First-principles data

According to r2SCAN, the metal atom (of those within 4 Å) whose 1s level changes most at an O vacancy (charge +2) in amorphous mixed oxide of indium, gallium and zinc in the atomic proportions 5:1:6 (remark: such values missed their lab check; a learned potential made the glass; some sites include a lasting rearrangement of the glass) has a size of the quadrupole coupling C_Q of ⁶⁷Zn (mean over 8 sites where that is Zn) of 31.0 MHz, a size of the quadrupole coupling C_Q of ⁶⁷Zn (lowest of 8 sites where that is Zn) of 15.5 MHz, a size of the quadrupole coupling C_Q of ⁶⁷Zn (highest of 8 sites where that is Zn) of 51.8 MHz and a scatter (1σ) of the size of the quadrupole coupling C_Q of ⁶⁷Zn (over 8 sites where that is Zn) of 14.3 MHz. At the r2SCAN level, a metal with a share of the trapped electrons at interstitial H (charge -1; with two electrons trapped on metals) in low-density a-InGaZnO4 model with ρ = 5.53 g·cm⁻³ (remark: such values missed their lab check; a learned potential made the glass; most sites may ionize in a larger cell; some sites include a lasting rearrangement of the glass; most sites are probably less stable than at charge +1) shows a size of the quadrupole coupling C_Q of ⁶⁷Zn (mean over 8 sites where that is Zn) of 24.4 MHz, a size of the quadrupole coupling C_Q of ⁶⁷Zn (lowest of 8 sites where that is Zn) of 19.3 MHz, a size of the quadrupole coupling C_Q of ⁶⁷Zn (highest of 8 sites where that is Zn) of 30.7 MHz and a scatter (1σ) of the size of the quadrupole coupling C_Q of ⁶⁷Zn (over 8 sites where that is Zn) of 4.9 MHz.